Q: What does r2SCAN+rVV10 give for BaCeBr6 (Cc)?
A: The average Bader charge of Ba is 1.58 e, the average Bader charge of Ce is 2.04 e and the average Bader charge of Br is -0.60 e.